Simulation summary

willemite-II Si3N4 was studied in r2SCAN+D3(BJ) (remark: doubtful: it includes the strain energy of another functional's geometry), where its energy relative to the P63/m structure equals 87.77 meV/atom.